DFT results

| Formula | System | Functional | Remark | Frequency of the soft mode polarized along a [cm-1] | Wavenumber of the soft transverse optical phonon polarised along b [cm-1] | Soft-mode frequency along the c axis [cm-1] | Fractional soft-mode contribution to ε_ion along a | Relative weight of the soft mode in the phonon part of the permittivity (E ∥ b) | Soft-mode fraction of the ionic dielectric tensor component ε_ion,cc |
|---|---|---|---|---|---|---|---|---|---|
| rock-salt MgO with 2 Zr for Mg and 4 Li for Mg in 16 formula units | lowest arrangement found, stress-free, space group C2/m, pseudocubic axes a ≤ b ≤ c | PBEsol | the same calculation in r2SCAN+rVV10 missed its lab check | 240 | 246 | 246 | 0.17 | 0.11 | 0.11 |
| TiO2/SnO2 superlattice (anatase structure, (100) orientation) | 2 and 2 cation planes in turn, stress-free, space group Pmna, the ideal anatase cell's axes | r2SCAN+rVV10 | this method missed its lab check | 262 | 86 | 293 | 0.46 | 0.29 | 0.51 |
| anatase cell of 16 TiO2 units with 1 Lu and 1 Ta occupying Ti positions | lowest-energy configuration found, zero stress, space group Pm, axes of the ideal anatase cell with a ≤ b | PBEsol | the same calculation in r2SCAN+rVV10 missed its lab check; the cell is polar, so this may be a frozen ferroelectric's response | 109 | 39 | 298 | 0.12 | 0.24 | 0.20 |
| Ruddlesden-Popper-type Ba4Ti3O10 | (001) film, +2% biaxial strain, Fmm2, axes of the ideal Ruddlesden-Popper cell with a ≤ b | LDA | the same calculation in r2SCAN+rVV10 missed its lab check; the cell is polar, so this may be a frozen ferroelectric's response; r2SCAN+rVV10 missed a lab check of how strain shifts anatase's soft mode | 153 | 153 | 180 | 0.30 | 0.30 | 0.24 |
| perovskite CaTiO3 with 1 Bi for Ca and 1 Sc for Ti in 8 formula units | one quasi-random cell, stress-free, space group P1, pseudocubic axes a ≤ b ≤ c | LDA | the same calculation in r2SCAN+rVV10 missed its lab check; the perovskite cell's tilts and polarity may come from its cation order; functionals disagree on how polar it is; the cell is polar, so this may be a frozen ferroelectric's response | 81 | 60 | 60 | 0.31 | 0.12 | 0.12 |
| perovskite BaZrO3 with 1 Ba replaced by Zn in a supercell of 8 formula units | stress-free, space group P1, pseudocubic axes a ≤ b ≤ c | PBEsol | the same calculation in r2SCAN+rVV10 missed its lab check; the cell is polar, so this may be a frozen ferroelectric's response | 219 | 192 | 201 | 0.11 | 0.19 | 0.10 |
| CaTiO3 (perovskite, 8 f.u. cell, 2 Bi in place of Ca, 2 Sc in place of Ti) | P1, one SQS, σij = 0, pseudocubic frame with a ≤ b ≤ c | LDA | the same calculation in r2SCAN+rVV10 missed its lab check; the perovskite cell's tilts and polarity may come from its cation order; the cell is polar, so this may be a frozen ferroelectric's response | 93 | 103 | 114 | 0.11 | 0.32 | 0.19 |
| perovskite SrZrO3 supercell of 8 formula units with 1 O replaced by N and another 1 by F | zero-stress geometry in P1, lowest-energy atomic arrangement found, axes chosen so that apc ≤ bpc ≤ cpc | LDA | the same calculation in r2SCAN+rVV10 missed its lab check; the cell is polar, so this may be a frozen ferroelectric's response | 216 | 216 | 151 | 0.14 | 0.12 | 0.12 |
| rock-salt MgO with 2 B for Mg and 1 Mg vacancy in 16 formula units | lowest arrangement found, stress-free, space group Fmm2, pseudocubic axes a ≤ b ≤ c | r2SCAN+rVV10 | this method missed its lab check | 468 | 468 | 199 | 0.11 | 0.11 | 0.42 |
| Ruddlesden-Popper Sr5Ti4O13 supercell (2 f.u.) in which Ba replaces 1 of the Sr atoms | zero-stress geometry, space group P1, axes taken from the ideal Ruddlesden-Popper cell, a ≤ b | PBEsol | the same calculation in r2SCAN+rVV10 missed its lab check; functionals disagree on whether it's polar; the cell is polar, so this may be a frozen ferroelectric's response | 50 | 50 | 167 | 0.47 | 0.33 | 0.14 |
| perovskite CaTiO3 supercell of 8 formula units with 1 Ti replaced by Mg and another 2 by Nb | zero-stress geometry in P1, lowest-energy atomic arrangement found, axes chosen so that apc ≤ bpc ≤ cpc | PBEsol | the same calculation in r2SCAN+rVV10 missed its lab check; the cell is polar, so this may be a frozen ferroelectric's response | 78 | 63 | 63 | 0.22 | 0.29 | 0.28 |
| anatase TiO2:Sc,Li (1 Sc replacing Ti, 1 interstitial Li, 16-formula-unit cell) | lowest-energy ordering found, stress-free Pmm2 structure, ideal anatase setting with a ≤ b | LDA | the same calculation in r2SCAN+rVV10 missed its lab check; the cell is polar, so this may be a frozen ferroelectric's response | 247 | 158 | 341 | 0.39 | 0.14 | 0.52 |
| anatase polymorph of TiO2 with substitution of 1 Ti by In and 1 O by F in every 16 formula units | lowest-energy ordering found, stress-free Pmm2 structure, ideal anatase setting with a ≤ b | LDA | the same calculation in r2SCAN+rVV10 missed its lab check | 248 | 91 | 299 | 0.56 | 0.11 | 0.11 |
| Ruddlesden-Popper-type Sr5Zr4O13 | cell and ions fully relaxed at 0 GPa, Cmc2₁, Ruddlesden-Popper prototype axes ordered a ≤ b | LDA | the same calculation in r2SCAN+rVV10 missed its lab check | 149 | 149 | 152 | 0.14 | 0.14 | 0.14 |
| perovskite SrZrO3 with 1 Sr replaced by Mg in a supercell of 8 formula units | zero stress, Pm, pseudocubic a ≤ b ≤ c | PBEsol | the same calculation in r2SCAN+rVV10 missed its lab check; the cell is polar, so this may be a frozen ferroelectric's response | 94 | 179 | 220 | 0.15 | 0.11 | 0.12 |
| perovskite BaTiO3 with 1 Y for Ti and 1 interstitial H in 8 formula units | lowest arrangement found, stress-free, space group P1, pseudocubic axes a ≤ b ≤ c | r2SCAN+rVV10 | this method missed its lab check; the cell is polar, so this may be a frozen ferroelectric's response | 224 | 145 | 157 | 0.18 | 0.13 | 0.27 |